Q: What does DFT-r2SCAN give for Sc4CoGa3 (P4/mmm, No. 123) (remark: metallic, and in good metals electrons carry most of the heat)?
A: The bulk/shear modulus ratio is 1.75, the longitudinal sound velocity vL is 5.47 km s⁻¹, the S-wave velocity VS is 3.12 km s⁻¹, the average sound velocity is 3.46 km s⁻¹, the Debye temperature (ΘD) is 394 K and the minimum lattice contribution to the thermal conductivity is 0.95 W/m-K.

Task: estimate the r²SCAN+rVV10 result for Ag2NbF8 (C2/m, No. 12).
Answer: density ρ 4.88 g/cm^3

Task: estimate the DFT-r2SCAN result for K2Mg3H8 (C2/m, No. 12).
Answer: nearest-neighbour bond length d(Mg–H) 1.93 Å and nearest-neighbour bond length d(K–H) 2.54 Å

Task: estimate the DFT-r2SCAN result for Mg6Ir2Au (P-3m1, No. 164).
Answer: elastic stiffness C11 170 GPa, elastic stiffness C12 70.3 GPa, elastic stiffness C13 39.3 GPa, elastic stiffness C33 165 GPa, elastic stiffness C44 17.4 GPa and elastic stiffness C14 -20.4 GPa

Q: What does r²SCAN+rVV10 give for LiAgSr2Br6 (R3)?
A: The splitting of the top two valence bands is 0.00 eV.

Q: What does r²SCAN+U give for YCr2MoO6 (R3, No. 146)?
A: The first-order pressure coefficient of the electronic gap is 21.8 meV/GPa, the calculated slope of Eg versus the natural logarithm of volume is -3.91 eV, the calculated slope of the minimum direct gap vs. ln(V/V0) is -1.98 eV, the normalized volume derivative of the magnetic moment, (V/M)(dM/dV) is 0.26 and the bulk modulus under hydrostatic loading is 180 GPa.

Task: estimate the r²SCAN+U result for Mn2GaCr3O8 (R-3m, No. 166).
Answer: mean Bader basin volume V_Bader of Mn 11.8 Å3, mean Bader basin volume V_Bader of Ga 7.0 Å3, mean Bader basin volume V_Bader of Cr 7.8 Å3 and mean Bader basin volume V_Bader of O 12.1 Å3

Q: What does DFT-r2SCAN give for CaIrGa (Imma, No. 74)?
A: The electric field gradient Vzz at Ca is 0.33 ×10²¹ V/m², the quadrupole asymmetry parameter for calcium is 0.21, the magnitude of e²qQ/h at the Ca site is 0.328 MHz, the max. NQR freq. (Ca) is 0.070 MHz, the electric field gradient Vzz at Ga is 9.92 ×10²¹ V/m² and the quadrupole asymmetry parameter for gallium is 0.41.

Task: estimate the DFT-r2SCAN result for Ba3Pt2Ag4 (C2/m, No. 12).
Answer: avg. Im ε_inter for λ from 800 to 2500 nm 15

Task: estimate the r²SCAN+rVV10 result for SrAu2BiSb (P21/m, No. 11).
Answer: interband contribution to ε2 at 3 eV 18 and interband contribution to ε2 at 5 eV 6.5

Q: What does r²SCAN+U shifted to the HSE06 gap give for WMo2O6 (P42/mnm, No. 136)?
A: The zero-frequency electronic refractive index is 2.67, the clamped-ion dielectric permittivity ε(∞) is 7.14, the real refractive index (589 nm) is 3.45, the long-wavelength birefringence is 0.045, the birefringence at a wavelength of 589 nm is 0.166 and the direct optical absorption onset E_onset at 1 μm⁻¹ is 1.75 eV.

Task: estimate the DFT-r2SCAN result for Pd6BiTe (P4/mmm).
Answer: density of states at the Fermi level 0.86 per eV per atom